Computed values

We ran r2SCAN+rVV10 on Ir4FeRu4(100) (#139) (8.0 Å film) and found that its net spin moment is 0.45 Bohr magnetons per atom.
When Ni4Cu2Pt (#2) is calculated with r2SCAN+rVV10, the net spin moment is 0.41 Bohr magnetons per atom.
We ran DFT (PBEsol) on Zn2Fe(001) (#63) (4.2 Å film) and found that its net spin moment is 0.72 Bohr magnetons per atom.
We ran DFT (PBEsol) on ordered Mn3Si0.75Ge0.25 (#221) (remark: doubtful) and found that its net spin moment is 0.26 Bohr magnetons per atom.
We ran DFT (r2SCAN) on RhNi4 (I4/m) and found that its net spin moment is 0.79 Bohr magnetons per atom.
We ran DFT (PBEsol) on Pt5Cr (#123) and found that its net spin moment is 0.07 Bohr magnetons per atom.
We ran hybrid DFT (HSE06) on a film, in (100) orientation, of Mn2CaNP (about 7 Å thick (on the ordered crystal's own axes), with Fe for the outermost Mn) and found that its net spin moment is 1.12 Bohr magnetons per atom.
When Rh3Cr(0001) (#194) (6.3 Å film) is calculated with DFT (r2SCAN) (remark: doubtful), the net spin moment is 0.16 Bohr magnetons per atom.
We ran HSEsol on PtNiRh6 (#65) (remark: doubtful) and found that its net spin moment is 0.41 Bohr magnetons per atom.
When RuCo3Cr12 (#202) is calculated with DFT (PBEsol), the net spin moment is 0.26 Bohr magnetons per atom.
When CaCoF4 (I41/a) is calculated with hybrid DFT (HSE06), the net spin moment is 0.50 Bohr magnetons per atom.
When NiCo3 (#59) is calculated with optB88-vdW, the net spin moment is 1.36 Bohr magnetons per atom.
When MnTiSb(100) (#129) (10.2 Å film) is calculated with MS-PBEl (remark: doubtful), the net spin moment is 0.20 Bohr magnetons per atom.
When PtIr2Fe(100) (#119) (7.6 Å film) is calculated with DFT (PBEsol), the net spin moment is 0.86 Bohr magnetons per atom.
When the (010) surface of RuIrCo4 (Amm2) (3.9 Å film) is calculated with DFT (PBEsol), the net spin moment is 1.29 Bohr magnetons per atom.
We ran hybrid DFT (HSE06) on a film, in (10-10) orientation, of Al3NiTi2 (about 9 Å thick (on the ordered crystal's own axes)) and found that its net spin moment is 0.47 Bohr magnetons per atom.